theta-Al<sub>2</sub>O<sub>3</sub>, silicon atom occupying an aluminum lattice site (Si<sub>Al</sub>), charge 0, spin 1/2, on the Al site with 4 O at a mean 1.77 Å, about C1 symmetry, nucleus: Al with 4 O at 1.77 to 1.83 Å, 2.56 Å from the atom with the most spin; r2SCAN on HSE06 geometries (remark: this charge is never the stable one; the isotropic part lacks core polarization); isotropic ²⁷Al hyperfine coupling a: 144 MHz; axial ²⁷Al hyperfine coupling b (A∥ = a + 2b): 14.9 MHz
wurtzite AlN (space group P63mc), Ga on Al's site next to Hf on Al's site, charge 0, spin 1/2, about C1 symmetry, nucleus: Al with 4 N at 1.87 to 1.90 Å, 5.34 Å from the atom with the most spin; PBEsol on HSE06 geometries (remark: the isotropic part lacks core polarization); isotropic ²⁷Al hyperfine coupling a: 31.5 MHz; axial ²⁷Al hyperfine coupling b (A∥ = a + 2b): 0.98 MHz